Computed values

| Compound | Space group | Method | Result |
|---|---|---|---|
| Ca3LaP2N | Immm | HSE06 | computed minimum direct energy gap 1.50 eV; bandgap calculated with spin–orbit coupling (SOC) 1.43 eV |
| CaPd5Sn | P4/mmm | r2SCAN | intensity reflection coefficient at 450 nm 49 %; intensity reflection coefficient at 550 nm 54 %; intensity reflection coefficient at 633 nm 55 %; intensity reflection coefficient at 650 nm 55 % |
| monoclinic AgGa3Sn | P21/m, monoclinic | r2SCAN | absorptive part of the interband relative permittivity at 3 eV 10; absorptive part of the interband relative permittivity at 5 eV 4.4 |
| rhombohedral Ca2Pt6ZnB | R-3m, rhombohedral | r2SCAN | DOS at the Fermi level (SOC included) 0.35 per eV per atom; cohesive energy with SOC 4.99 eV per atom |
| tetragonal ordered Hf0.5Zr0.5Pt3 | P4/mmm, tetragonal | r2SCAN | mean Bader charge on hafnium atoms 2.01 e; mean Bader charge on zirconium atoms 1.97 e; mean Bader charge on platinum atoms -0.66 e |
| BiHfNbO6 | P42nm | r2SCAN with spin–orbit coupling | r2SCAN gap with SOC 2.54 eV |
| Bi2CuS4 | Pnma | r2SCAN+rVV10 | Bader volume averaged over Bi sites 22.1 Å3; Bader volume averaged over Cu sites 17.5 Å3; Bader volume averaged over S sites 28.2 Å3 |
| PdCu5Zn4 | C2/m | r2SCAN | mean Bader charge on palladium atoms -0.56 e; mean Bader charge on copper atoms -0.07 e; mean Bader charge on zinc atoms 0.23 e |